Task: estimate the rev-vdW-DF2 result for a 3-layer stack of InSe in AbbA BccB AbbA stacking (stacking order: bottom → top, anions: uppercase, applied field: D/ε0 out of plane, positive direction: up, geometry: fixed, step: top vacuum − bottom vacuum, bare field drop: excluded) (remark: not checked against measurements).
Answer: electrostatic potential step at 2 V/nm 4482.7 mV